First-principles data

HSE06 hybrid DFT predicts that Ti$_{2}$N$_{2}$O (C2/m, #12) has a computed band gap of 1.5 eV.

MN15 gives CaBi$_{2}$HfO$_{6}$ (R3, #146) (under biaxial strain of -1.2% in the (0001) plane) a computed band gap of 5.9 eV.

optB88-vdW predicts that Ta$_{2}$NbSb (Ama2, #40) has a computed band gap of 0.0 eV.

HSE06 hybrid DFT predicts that TiS$_{2}$ (P2$_{1}$/c, #14) has a computed band gap of 0.8 eV. Measurements on TiS2 (1T, P-3m1) find a band gap of 0.17 eV.